1. Cu₂TlAlS₄ (I4̄): MACE-MPA-0+D3(BJ) (machine-learned potential) incompressibility 76 GPa
2. CoPd₂NiGe₈ (C2): PET-OMat-S (machine-learned potential) VRH shear modulus G 33.53 GPa, polycrystalline Young's modulus (Hill) 91.02 GPa, max. Γ phonon freq. (computed cell) 239.8 cm^-1, formation energy referenced to the C2 phases of Co₃NiGe₈ and Pd₃NiGe₈ 19.83 meV/atom, VRH Poisson's ratio 0.357, longitudinal wave velocity of the polycrystalline aggregate 4.436 km/s
3. Nb3MoCu2Al6 (P3m1): HSE density of states within about 0.4 eV of the Fermi energy 0.234 states/eV per atom
4. Ag₇Cu₂ (C2/m), neutral vacancy on the Ag sublattice (site 4 of 4), 27-atom cell, Cu-rich growth conditions: DFT-LDA (remark: doubtful: it includes the strain energy of another functional's geometry) E_f 1.50 eV
5. TiV₃C₂P₂ (P3m1), (112̄0) slab, 7.6 Å thick film: HSE density of states within about 0.2 eV of the Fermi energy 0.366 states/eV per atom
6. CsRbY2Se4 (P-6m2), neutral Rb-on-Cs antisite, 32-atom cell: r²SCAN average displacement of first-nearest-neighbor atoms away from the defect site -0.040 Å, largest host-atom relaxation distance 0.041 Å
7. Mg2Au3Ag3 (Immm): PET-OMat-S (machine-learned potential) (remark: without LO-TO splitting) top zone-centre optical mode 236 cm^-1
8. Y2CuGa (Fm-3m), (110) surface, 9.9 Å film: SevenNet-0 (machine-learned potential) surface energy 0.80 J/m2
9. HfZr₂B₆ (P6/mmm), substitutional Ta impurity at the Zr site, 1 in every 12 substituted: HSE substitutional energy 0.96 eV
10. Cs₂CuBrCl₆ (I4/mmm), (100) slab, 7.5 Å thick film: r²SCAN average nearest-neighbor distance ⟨dNN⟩ 2.535 Å, vertical distance between the film's topmost and bottommost nuclei 6.719 Å, shortest interatomic contact 2.184 Å
11. Mg₂CuF₈ (C2/m): r2SCAN0 photon energy at which the absorption coefficient reaches 10 μm⁻¹ 2.417 eV, reflectance at 589 nm 15.75 %, 589 nm refractive index 2.221, extinction coefficient κ (λ = 589 nm) 0.412, 193 nm refractive index 0.565, extinction coefficient κ (λ = 193 nm) 1.055
12. K₃BP₂ (C2/c), (110) slab, 18.5 Å thick film: r2SCAN+D3(BJ) (remark: doubtful: it includes the strain energy of another functional's geometry) surface energy 0.35 J/m2
13. LaIn₃Bi₂ (C2/c): WC density of states within about 0.4 eV of the Fermi energy 0.546 states/eV per atom
14. LaAl₂Ge₂, (112̄0) slab, approximately 8 Å thick: GGA-PBEsol WF 3.68 eV
15. ZrVSe₄ (P2/m), nanosheet, number of layers: 1: HSE06+D3(BJ) calculated electronic band gap 0.00 eV
16. HfZrVTe₆ (Cm): DFT-LDA density of states within about 0.4 eV of the Fermi energy 0.555 states/eV per atom, spin polarization around the Fermi energy 53.30 %, largest local spin magnetic moment μ_spin 1.763 Bohr magnetons
17. Ba₃Si₂As₄ (C2/c), substitutional Pb impurity at the As site (next to 2 Si), 1 in every 16 substituted: GGA-PBEsol substitutional energy 1.96 eV
18. indium disilicate (Fd3̄m): HSE06+BSE 589 nm refractive index with excitonic contributions included 1.982
19. Zr₂Ti₂MoC₄ (Cm): r²SCAN density 6.206 g cm⁻³, average nearest-neighbor distance ⟨dNN⟩ 2.122 Å, lattice constant a 9.924 Å, lattice constant b 4.585 Å, cell length c 7.007 Å, ∠(a, c) of the conventional cell 134.9 °
20. Mg2GeSi2O8 (C2/m): SevenNet-l3i5 (machine-learned potential) volume per atom 10.8 Å^3/atom
21. Ga, (010) film, about 12 Å thick: vdW-DF-cx WF 4.20 eV
22. Zn₂WO₄ (C2/c): r²SCAN volume per atom 13.4 Å^3/atom
23. PtAu₂Cu₃ (C2/m), neutral vacancy on the Cu sublattice (next to 6 Au, 4 Cu and 2 Pt), 36 atoms/cell: r²SCAN average displacement of first-nearest-neighbor atoms away from the defect site -0.025 Å, largest host-atom relaxation distance 0.104 Å
24. MnFeSi₂ (P4/mmm), neutral Si antisite on the Fe site, 32 atoms/cell: SCAN+rVV10 (remark: doubtful: a missing or small moment may come from starting with too little spin, or none) density of states within about 0.4 eV of the Fermi energy 0.577 states/eV per atom